crystal, system, theory, remark, result
amorphous HfO2 with 6.7 OH/nm², "trimethylindium adsorbed on a full inhibitor layer of butanethiol (bound by BuSH + OH* → C4H9S* + H2O; 3.3 per nm²), less one molecule per cell,, supercell area of 1.19 nm²", transition-state theory on HSE06-D3(BJ)//r2SCAN+rVV10, not checked against measurements; one patch of a glass that a learned potential made; with estimated vibrations, Arrhenius activation energy of molecular desorption (250 °C) 1.10 eV; log10 of the rate constant of molecular desorption in s⁻¹ (150 °C) 5.7; log10 of the rate constant of molecular desorption in s⁻¹ (250 °C) 8.2; log10 of the rate constant of molecular desorption in s⁻¹ (350 °C) 9.9
bare (0001) face of ruthenium, "bis(hexafluoroacetylacetonato)copper adsorbed on a full inhibitor layer of aniline (bound by aniline → C6H6N* + ½ H2; 1.9 per nm²), 10 Pa gas pressure, 1.57 nm² cell", transition-state theory on optB88-vdW//r2SCAN+rVV10, not checked against measurements; with estimated vibrations, "log10 of the equilibrium fractional coverage by the intact molecule, ignoring reactions (250 °C) 0.0"
amorphous SiO2 with 4.1 OH/nm², "reaction O-H* + RuCpEt(CO)2 → O-RuEt(CO)2* + CpH (RuCpEt(CO)2 = dicarbonyl(cyclopentadienyl)(ethyl)ruthenium) at a full inhibitor layer of bis(dimethylamino)dimethylsilane (bound by SiMe2(NMe2)2 + H* → SiC4H12N* + C2H7N; 2.1 per nm²), less one molecule per cell,, 10 Pa gas pressure, 1.45 nm² cell", transition-state theory on ωB97M-V//r2SCAN+rVV10, not checked against measurements; one patch of a glass that a learned potential made; the reference layer relaxed to a lower form; the slab has a lower form; with estimated vibrations, "log10 of the net rate per site in s⁻¹, ignoring competing reactions (150 °C) -18.7; log10 of the net rate per site in s⁻¹, ignoring competing reactions (250 °C) -15.6; log10 of the net rate per site in s⁻¹, ignoring competing reactions (350 °C) -13.4"
pristine TiN(100), "reaction [C6H6N]* + RuCpEt(CO)2 → [C6H6N]Ru(C5H5)Et(CO)* + CO (RuCpEt(CO)2 = dicarbonyl(cyclopentadienyl)(ethyl)ruthenium) at a full inhibitor layer of aniline (bound by aniline → C6H6N* + ½ H2; 4.5 per nm²), less one molecule per cell,, 10 Pa gas pressure, 1.78 nm² cell", transition-state theory on optB88-vdW//r2SCAN+rVV10, "not checked against measurements; from a constrained structure, not a true saddle; the final products' energy is unknown; with estimated vibrations", "log10 of the net rate per site in s⁻¹, ignoring competing reactions (150 °C) -30.0; log10 of the net rate per site in s⁻¹, ignoring competing reactions (250 °C) -24.6; log10 of the net rate per site in s⁻¹, ignoring competing reactions (350 °C) -21.0"
bare (110) face of tungsten, "bis(cyclopentadienyl)dihydridomolybdenum adsorbed on a full inhibitor layer of butanethiol (bound by BuSH → C4H9S* + ½ H2; 6.1 per nm²), less one molecule per cell,, supercell area of 1.48 nm²", transition-state theory on optB88-vdW//r2SCAN+rVV10, not checked against measurements; the reference layer relaxed to a lower form; with estimated vibrations, Arrhenius activation energy of molecular desorption (250 °C) 0.61 eV; log10 of the rate constant of molecular desorption in s⁻¹ (150 °C) 9.7; log10 of the rate constant of molecular desorption in s⁻¹ (250 °C) 11.2; log10 of the rate constant of molecular desorption in s⁻¹ (350 °C) 12.1